First-principles data

Formula & Symmetry & System & Theory & Lowest direct exciton binding energy [eV] & Lowest bright exciton energy [eV] & Real part of the complex refractive index at 589 nm with excitonic effects \\
\hline
C4H10N4O2 & P21/c & +3.6% shear strain between [010] and [001] & HSE06+BSE & 1.439 & 4.886 & 1.763 \\